First-principles data

Crystal & Symmetry & Case & Functional & Remark & Result \\
\hline
gas-phase reaction W(OEt)6 → WH(OEt)5 + MeCHO & - & - & r2SCAN-D4//PBE0-D3(BJ) & not checked against measurements & enthalpy of activation, ΔH‡, at T = 298 K for one step 211.5 kJ mol⁻¹ \\
Cu(100) with its terrace covered by 1.0 Cl per nm² & - & etch step *CuCl + *Cl → CuCl2(g) (the Cu is an adatom, and takes Cl from the terrace), 1.01 nm^2 surface supercell & r2SCAN+rVV10 & not checked against measurements; the open-shell product is less sure & net reaction energy after product desorption 3.84 eV; desorption energy (E_des) of the gas-phase product 3.79 eV \\
anatase (TiO2) & - & V_{O}-Al_{Ti} pair, charge +2, spin 1/2, about C1 symmetry, nucleus: Al with 5 O at 1.77 to 1.86 Å, part of the defect, 5.69 Å from the atom with the most spin & r2SCAN on HSE06 geometries & the defect's images may have set the spin's place & quadrupole coupling constant C_Q(²⁷Al) 6.97 MHz; ∫(ρ↑ − ρ↓) dV over the atom's Voronoi cell 0.000 electrons \\
CH3NC(CH2)NCH adsorbed on Ru(10-11) & - & - & r2SCAN+rVV10//rev-vdW-DF2 & the same calculation in rev-vdW-DF2 missed its lab check & E_f [CH4(g)/NH3(g)/H2(g) reference] 3.77 eV \\
the gas-phase reaction TiF4 → TiF3 + F & - & - & RPBE//PBE0-D3(BJ) & - & Δ_rH(298 K) 568.6 kJ mol⁻¹ \\
fourth intermediate in the aqueous cleavage of the Si-N bond of Si(NH2)3-NHSiH3 (a cluster model of silicon nitride) by H2SO4 & - & 3 further explicit waters, etchant at 1 mol/L, its parts already together, associative path; at this point: adduct & B3LYP-D4/C-PCM & - & Si–N distance to the leaving group 1.777 Å \\
InGaZnO4 & P2/m, No. 10 & N_{O}-F_{O} pair, chemically ordered cations, lowest-energy relaxed structure in each charge state & HSE06 & the pair may not be bound; the supercell may bias an open shell's anisotropy; its two charges lie on unlike sites or axes; not checked against measurements & (+3/+1) charge transition level above the VBM at -1.5% hydrostatic volume change 0.436 eV; (+3/+1) charge transition level above the VBM at +1.5% hydrostatic volume change 0.632 eV; thermodynamic transition level ε(+3/+1) relative to the valence band maximum under -2% biaxial strain in the (001) plane 0.601 eV; thermodynamic transition level ε(+3/+1) relative to the valence band maximum under +2% biaxial strain in the (001) plane 0.517 eV; CTL (+3/+1) referenced to the valence band edge at -1% strain, uniaxial loading along [100] 0.531 eV; CTL (+3/+1) referenced to the valence band edge at +1% strain, uniaxial loading along [100] 0.541 eV \\
NiAl & Pm-3m & in tension along [100], other stresses relaxed & PBEsol & - & true tensile stress σ at ε = 30% 19.8 GPa; true tensile stress σ at ε = 32.5% 23.0 GPa; true tensile stress σ at ε = 35% 26.2 GPa; true tensile stress σ at ε = 37.5% 29.3 GPa \\
pair of neutral P and Ge atoms in vacuum & - & minimum-energy electronic state among those found & scalar-relativistic r2SCAN & - & energy difference ΔE between the second-lowest and lowest electronic configurations found at a separation of 2 Å 0.08 eV \\
a Si dangling bond (backed by two Si and one O) near the interface of HfO2/SiO2 on Si(001) & - & 0.6 Å into the Si from interface 1, the upper (001) face of Si against SiO2, total charge 0, reaction: Si• + NH3 → Si-NH2 + H & HISS + transition-state theory with a kT/h prefactor & one path at one site in one model; the bonds that change differ from those named; the released atom ends up bonded, not free; may include a change elsewhere in the stack; the products have a lower arrangement; not checked against measurements & log10 k_r (s⁻¹, ZPE-corrected, T = 125 °C) 0.6; log10 k_r (s⁻¹, ZPE-corrected, T = 400 °C) 5.9 \\
gas-phase reaction ZrCp2Cl2 + NH3 → ZrCpCl2(NH2) + CpH & - & - & transition-state theory on r2SCAN-D4//PBE0-D3(BJ) & not checked against measurements; the barrier from the reactants' complex may be much higher & log10(k_obs/s⁻¹) under pseudo-first-order conditions, 100 Pa co-reactant, 200 °C -10.8; log10(k_obs/s⁻¹) under pseudo-first-order conditions, 100 Pa co-reactant, 300 °C -8.5; log10(k_obs/s⁻¹) under pseudo-first-order conditions, 100 Pa co-reactant, 400 °C -6.8 \\
gaseous ZnCl(OPh) & - & name: chloro(phenoxo)zinc & ωB97X-D3(BJ) & - & zero point energy (ZPE) 2.624 eV \\